First-principles data

Nb_Hf–Si_Hf in monoclinic HfO2 (charge -1, spin 1, about C1 symmetry, nucleus: Hf with 7 O at 2.04 to 2.27 Å, 3.3 Å from the atom with the most spin) was studied in r2SCAN on HSE06 geometries, where its local spin population from Voronoi analysis equals 0.005 electrons.
Within r2SCAN on HSE06 geometries, Sc_Si–Sc_Si in 4H-SiC in #186 (4H polytype, charge -1, spin 1/2, on the quasi-cubic site of Si and the quasi-cubic site of Si, about C1 symmetry, nucleus: Sc with 4 C at 2.09 to 2.14 Å, part of the defect, 2.09 Å from the atom with the most spin) is found to have a local spin population from Voronoi analysis of 0.085 electrons.